Computed values

a-SiO2 slab with 4.1 surface OH per nm², reaction [C2H3O2]* + CoCp(CO)2 → [C2H3O2]Co(C5H5)(CO)* + CO (CoCp(CO)2 = dicarbonyl(cyclopentadienyl)cobalt) at a full inhibitor layer of acetic acid (bound by AcOH + OH* → C2H3O2* + H2O; 3.4 per nm²), 1.45 nm² supercell, gas pressure 10 Pa by transition-state theory on r2SCAN+rVV10 (remark: not checked against measurements; an unconfirmed saddle; one patch of a glass that a learned potential made; the slab has a lower form; with estimated vibrations) -> activation energy of the reaction from the adsorbed state, from the local Arrhenius slope at 250 °C 1.86 eV, log10 of the prefactor of the reaction from the adsorbed state in s⁻¹ at 250 °C 12.8, log10 k_fwd (k_fwd in s⁻¹, adsorbed reactant) at 250 °C -5.2, log10 of the rate constant of the reverse reaction in s⁻¹ at 250 °C 12.3, log10 of the reaction probability at 250 °C -17.8
pristine (100) surface of TiN, bis(N,N'-diisopropylacetamidinato)manganese adsorbed, 1.78 nm² supercell, gas pressure 10 Pa by transition-state theory on rev-vdW-DF2//r2SCAN+rVV10 (remark: not checked against measurements) -> lg θeq for molecular adsorption at 250 °C, with no reactions considered -0.3
a-HfO2 slab with 6.7 surface OH per nm², Si3H8 adsorbed, 1.19 nm² supercell, gas pressure 10 Pa by transition-state theory on optB88-vdW//r2SCAN+rVV10 (remark: not checked against measurements; one patch of a glass that a learned potential made) -> lg θeq for molecular adsorption at 250 °C, with no reactions considered -5.2
wz-CoO(0001) with 5.7 bridging OH nm⁻², as a model of the native oxide on cobalt, bis(ethylcyclopentadienyl)ruthenium adsorbed on a full inhibitor layer of (dimethylamino)trimethylsilane (bound by SiMe3(NMe2) + H* → SiC3H9* + C2H7N; 2.8 per nm²), 1.40 nm² supercell by transition-state theory on optB88-vdW//r2SCAN+rVV10 (remark: not checked against measurements; this method nearly closes the oxide's gap; with estimated vibrations) -> log10[k_des,mol (s⁻¹)] at 150 °C 9.9, log10[k_des,mol (s⁻¹)] at 250 °C 11.5, log10[k_des,mol (s⁻¹)] at 350 °C 12.6
clean Cu(111) surface, reaction Si(OH)(OtBu)3 → Si(OtBu)3* + OH* (Si(OH)(OtBu)3 = tris(tert-butoxy)(hydroxy)silane), 1.48 nm² supercell, gas pressure 10 Pa by transition-state theory on rev-vdW-DF2//r2SCAN+rVV10 (remark: this method missed its lab check on sticking probabilities; with estimated vibrations) -> log10 k_fwd (k_fwd in s⁻¹, adsorbed reactant) at 250 °C -1.6
bare Ru(0001), reaction RuO4 → RuO3* + O* at a full inhibitor layer of (dimethylamino)dimethyl(octyl)silane (bound by SiMe2(nOct)(NMe2) → SiC12H28N* + ½ H2; 1.9 per nm²), less one molecule per cell,, 1.57 nm² cell, gas at 10 Pa by transition-state theory on r2SCAN+rVV10 (remark: not checked against measurements; the reference layer relaxed to a lower form; with estimated vibrations) -> log10 of the net rate per site in s⁻¹ at 150 °C, for this reaction in the absence of competing ones 4.3, log10 of the net rate per site in s⁻¹ at 250 °C, for this reaction in the absence of competing ones 4.3, log10 of the net rate per site in s⁻¹ at 350 °C, for this reaction in the absence of competing ones 4.2
clean W(110) surface, reaction Hf(MeCp)2Me2 → Hf(MeCp)Me2* + MeCp* (Hf(MeCp)2Me2 = dimethylbis(methylcyclopentadienyl)hafnium) at a full inhibitor layer of acetic acid (bound by AcOH → C2H3O2* + ½ H2; 7.4 per nm²), less one molecule per cell,, 1.48 nm² supercell by optB88-vdW//r2SCAN+rVV10 (remark: not checked against measurements; a surface atom is drawn up, over an unknown barrier; from a constrained structure, not a true saddle; its electronic state is in doubt; the inhibitors move aside, over an unknown barrier) -> activation barrier relative to the adsorbed state 6.58 eV
H-terminated Si(110) (one H per top-layer Si atom), reaction Si-H* + HfCl4 → Si-Cl* + HfHCl3, 1.25 nm² supercell, gas pressure 10 Pa by transition-state theory on optB88-vdW//r2SCAN+rVV10 (remark: not checked against measurements) -> base-10 logarithm of the product desorption rate constant in s⁻¹ at 250 °C 13.0